Formula  System  Theory  Distance from the Cl atom to its nearest neighbour, Pb (charge +1) [Å]  Displacement of the Cl atom from the lattice site (charge +1) [Å]
rock-salt lead(II) sulfide  point defect Cl(S)  r2SCAN+rVV10  3.10  0.01